Simulation summary

We ran r2SCAN+U on a random alloy of BaMo0.75Zr0.25O3 (P4/mmm) and found that its mixing energy is -13.0 meV/atom, its interaction parameter is -0.347 eV per shared site, its net spin moment is 0.00 μB/atom, its density is 6.68 g/cm³ and its volume above Vegard's law is 0.3 %. We ran HSE06 on the vacancy-H pair (V(Ca)–H(i)) in α-calcium difluoride and found that its transition level above valence band (0/-1) is 1.50 eV and its transition level below conduction band (0/-1) is 7.95 eV. When the Zr-vacancy pair (Zr(Hf)–V(O)) in baddeleyite-type hafnium dioxide is calculated with PBE0, the transition level above valence band (+2/+1) is 3.96 eV, the transition level above valence band (+1/0) is 4.40 eV, the transition level above valence band (0/-1) is 5.55 eV and the transition level above valence band (-1/-2) is 5.98 eV. We ran r2SCAN with HSE06 band edges on substitutional As on the Si site in chalcopyrite magnesium silicon diphosphide and found that its emission width at 300 K (hole capture at charge 0) is 0.28 eV. When the (11-20) surface of SrTa4O11 (P6322, #182) (terminated by 2 O, with a half layer of O, 2 Ta, TaO2 and 2 O beneath) is calculated with r2SCAN, the filled surface states above valence top is 0.93 eV and the tensile surface stress averaged over directions is 3.9 N/m. When a substitutionally disordered alloy of (Ga0.625B0.375)2Se3 (Cc, #9) is calculated with r2SCAN, the formation energy is -0.4 eV/atom. When the (010) surface of Fe(TeO3)F (P21/c) (ending in F (out of O2F) over half a plane of Fe, Te, O, O2F, 2 O (out of O2F) and O) is calculated with r2SCAN+U, the filled surface states above valence top is 0.12 eV, the empty surface states below conduction bottom is 0.12 eV and the tensile surface stress averaged over directions is -0.3 N/m. We ran r2SCAN on the (101) surface of Os2Al3 (I4/mmm, #139) (terminated by a half layer of Al, with Al and Os beneath) and found that its surface energy is 2.7 J/m2. We ran HSE06 on the C-S pair (C(N)–S(N)) in zinc blende boron nitride and found that its net spin moment (charge +1) is 1 μB and its net spin moment (charge 0) is 0 μB. When the (010) surface of Li2CoSnS4 (Pc, #7) (S-terminated, with LiCoS beneath, from the bulk band edges) is calculated with HSE06, the electron affinity is 3.6 eV. We ran r2SCAN on a neutral Ni vacancy in MgNi3C (Pm-3m) (Ni-rich) and found that its formation energy is 0.7 eV. We ran r2SCAN on rhombohedral Ca3SiO5 (R3m) and found that its energy above hull is 52 meV/atom, its cohesive energy is 6.04 eV/atom and its density is 3.09 g/cm³. In experiments on it, the density is 3.139 g/cm³ (hatrurite, 298 K). We ran r2SCAN with HSE06 band edges on substitutional Be on the B site in CuHg2BS4 (I-4, #82) (in the growth that favours it most) (remark: further charges may be stable) and found that its formation energy with Fermi level at valence band top (charge +1) is 1.00 eV and its formation energy with Fermi level at valence band top (charge -1) is 1.11 eV. We ran r2SCAN on the (001) surface of alpha-tungsten monoboride (B-terminated, with W beneath) and found that its tensile surface stress averaged over directions is 5.1 N/m. We ran r2SCAN with HSE06 band edges on Al on Zn's site in Zn4SeS3 (R3m) (site 3a at 0 0 0, in the growth that favours it most) and found that its formation energy with Fermi level at valence band top (charge +1) is -1.49 eV, its formation energy with Fermi level at valence band top (charge 0) is 1.20 eV and its formation energy with Fermi level at valence band top (charge -1) is 4.48 eV. We ran r2SCAN with HSE06 band edges on the O vacancy in BaAlNbO5 (C2/c, #15) (site 8f at 0.2 0.43 0.9) (remark: further charges may be stable) and found that its zero phonon line (hole capture at charge +1) is 3.71 eV, its relaxation energy (hole capture at charge +1) is 1.05 eV, its mean phonon energy (hole capture at charge +1) is 80 meV, its lower bound on the Huang Rhys factor (hole capture at charge +1) is 13.3, its classical barrier to nonradiative capture (hole capture at charge +1) is 1.67 eV and its emission peak if radiative (hole capture at charge +1) is 2.65 eV.